Simulation summary

rhombohedral MoO₁₂Y₆ (space group R3̄, No. 148) was studied in r2SCAN meta-GGA, where its a equals 9.750 Å and its unit cell dimension c equals 9.327 Å.
A Pb-for-Si substitution in CsCl-type RuSi (space group Pm3̄m, No. 221) (site fraction 1/16) was studied in rev-vdW-DF2, where its ΔE_sub equals 4.38 eV.
Within PBEsol+DMFT, a neutral Fe vacancy in Ba3MgFe2O9 (space group P-3m1) (30-atom cell) is found to have a long-time d-shell moment in the paramagnet (maximum over sites) of 2.887 μ_B and a max. d-shell μ_inst of 3.147 μ_B.
A neutral Se antisite on the S site (site 2 of 2) in trigonal Hf₄S₂Se₅Te (space group P3m1, No. 156) (48-atom supercell, referenced to the pure elements) was studied in r2SCAN meta-GGA (remark: doubtful: it includes the strain energy of another functional's geometry), where its defect formation enthalpy ΔHf equals 0.42 eV.